Within harmonic transition-state theory on rev-vdW-DF2, the reaction Co(tmeda)(CH3)Cl* + H* → Co(tmeda)Cl* + CH4* on Al/Co-terminated CoAl(110) (tmeda: tetramethylethylenediamine) (remark: this method missed its lab check on barriers; the path's real top is probably higher; only an estimate, as no saddle converged; further bonds break past the saddle) is found to have a log10 of the forward rate constant in s⁻¹ (200 °C, per site at unit coverages) of 1.3, a log10 of the forward rate constant in s⁻¹ (300 °C, per site at unit coverages) of 3.6, a log10 of the forward rate constant in s⁻¹ (400 °C, per site at unit coverages) of 5.2 and a log10 of the backward rate constant in s⁻¹ (300 °C, per site at unit coverages) of -1.4.
Within r2SCAN + transition-state theory, hydrogen interstitial (H_i) in a-In-Ga-Zn-O with In:Ga:Zn = 2:3:1 (174-atom model no. 3) (remark: a learned potential made the glass; not checked against measurements) is found to have a ratio of the proton's diffusivity to the deuteron's (at 100 °C) of 3.7, a ratio of the proton's diffusivity to the deuteron's (at 300 °C) of 1.9 and a ratio of the proton's diffusivity to the deuteron's (at 400 °C) of 1.7.
the reaction (Cp)* → cyclo[CCHCHCHCH]* + H* on Si-terminated MnP-type RhSi(011) (axes b < a < c) precovered with 12.6 Si per nm² (in-plane cell area 1.58 nm²) was studied in harmonic transition-state theory on optB88-vdW//rev-vdW-DF2 (remark: the same calculation in rev-vdW-DF2 missed its lab check on clean surfaces' barriers; the surface itself rearranges; the barrier may be too high, as the path starts above the reactants' lowest state; the search may have missed a lower arrangement of the layer), where its log10 of the forward rate constant in s⁻¹ (200 °C) equals 2.3, its log10 of the forward rate constant in s⁻¹ (300 °C) equals 4.4, its log10 of the forward rate constant in s⁻¹ (400 °C) equals 5.8 and its log10 of the backward rate constant in s⁻¹ (300 °C, per site at unit coverages) equals 0.7.
outward diffusion of N at the ferromagnetic Ni(111) surface (the most weakly bound atom of an adsorbed layer of 4.2 N atoms/nm² (2 per cell), with the others left on the surface, from its most stable site up to 2.15 Å deep to that on the surface) was studied in rev-vdW-DF2 (remark: not checked against measurements; the saddle leads to a state with another adatom moved), where its overall barrier (without zero-point energy) equals 0.48 eV, its zero-point correction to the barrier equals -0.03 eV and its rate prefactor (300 °C) equals 9.5e+12 s⁻¹.
Within r2SCAN, a Zn atom (bonded to 4 O; 3.37 Å from the defect) at an O vacancy holding one H (charge +1; as H on metal; the missing O was bonded to 2 Ga and 2 Zn; nearest metals Zn at 1.9 Å, Ga at 1.9 Å, Zn at 2.4 Å, Ga at 2.4 Å and Zn at 3.4 Å) in a-GaZnO (Ga:Zn = 2:1) (remark: such values missed their lab check; a learned potential made the glass) is found to have a quadrupole coupling C_Q of ⁶⁷Zn of 17.0 MHz and a field-gradient asymmetry η of 0.69.
A complex of a Ba atom occupying a Hf lattice site and a Nb atom occupying a Hf lattice site in monoclinic hafnium(IV) oxide (charge 0, spin 1/2, about C1 symmetry, nucleus: O with 2 Hf at 2.00 to 2.06 Å, 1 O at 2.04 Å and 1 Ba at 2.45 Å, 2.04 Å from the atom with the most spin) was studied in r2SCAN on HSE06 geometries (remark: this charge is never the stable one; in a test radical the isotropic part was over 25% off the all-electron value), where its isotropic ¹⁷O hyperfine coupling a equals -84.4 MHz and its axial ¹⁷O hyperfine coupling b (A∥ = a + 2b) equals -70.4 MHz.
Within r2SCAN+rVV10, a single C atom on free-standing single-layer 1H-WSe2 with a monovacancy in the upper Se plane (as landed from underneath) (remark: bonds of the sheet break open) is found to have a height above the sheet's mid-plane of -1.42 Å, a Bader charge of C of -0.73 e, a magnetic moment in the PAW sphere of C of 0.00 μB, a shortest distance from the guest C to the sheet's Se of 1.94 Å, a shortest distance from the guest C to the sheet's W of 2.00 Å and a largest displacement of an atom of the sheet of 0.73 Å.
a free-standing (100) film of 6 cation layers cut from polar orthorhombic (Pca21) ZrO2 (polar axis c, 1×2 cell, bare, doped with 2 Ga for Zr and 1 O vacancy per 51 Å² cell, dopants in the second cation layer) was studied in r2SCAN+rVV10 (remark: not checked against measurements; includes the doped film's leaving its phase), where its mean effective coordination number of Ga equals 3.95, its mean bond length of Ga equals 1.860 Å, its mean Bader charge of Ga equals 1.92 e, its shortest distance from Ga to Ga equals 4.81 Å, its shortest distance from Ga to O vacancy equals 2.46 Å and its mean change in the bond vectors far from the dopants equals 0.39 Å.
Al in an interstitial position in magnesium zinc selenide MgZnSe2 (space group No. 115) (atomically ordered alloy, growth limit most favourable to defect formation, aluminum chemical potential of -0.1 eV measured from the element) was studied in r2SCAN+rVV10 with HSE06 band edges (remark: a lower state may be missing; an unsure finite-size correction; not checked against measurements), where its formation energy with Fermi level at valence band top (charge +3) equals -2.36 eV and its formation energy with Fermi level in mid gap equals 2.06 eV.
F at the Σ13 (510)[001] symmetric tilt grain boundary in bcc W (1.3 solute atoms per nm²) was studied in RPBE (remark: the same calculation in r2SCAN missed its lab check), where its segregation energy from its most stable site in bulk W (negative if bound) (most stable site) equals -3.36 eV.
Within r2SCAN with a full core hole, an O atom (neighbours Zn at 1.91 Å (which has 4 O), Zn at 2.01 Å (5 O), Zn at 2.06 Å (4 O), In at 2.12 Å (6 O)) in amorphous In-Zn oxide (In:Zn = 1:2) (defect-free, quenched sample 7, 1 eV broadening, energy scale calibrated to ZnO's measured peak) (remark: such values missed their lab check; a learned potential made the glass) is found to have an onset of the O K-edge absorption (where the cross-section reaches 0.25 Mb) of 531.90 eV, a centroid of the O K-edge absorption (over 528 to 548 eV) of 538.85 eV, a peak energy of the O K-edge absorption (1st of 3 peaks) of 533.6 eV, a peak energy of the O K-edge absorption (2nd of 3 peaks) of 537.2 eV and a peak energy of the O K-edge absorption (3rd of 3 peaks) of 546.9 eV.
Within r2SCAN, an O atom (bonded to 2 In and 1 Zn; to 2 In and 2 Zn without the defect; 2.92 Å from the defect) at an O vacancy (charge 0; the missing O was bonded to 1 In, 1 Ga and 1 Zn; nearest metals Ga at 1.4 Å, Zn at 1.6 Å, In at 2.1 Å, Zn at 3.3 Å and Zn at 3.4 Å) in a-InGaZnO (In:Ga:Zn = 5:1:3) (remark: not checked against measurements; a learned potential made the glass; with the core hole its sign may differ) is found to have an initial-state O 1s binding-energy shift (relative to its element's mean in the defect-free film) of -0.07 eV and an initial-state O 1s binding-energy shift (relative to the same atom without the defect) of 0.06 eV.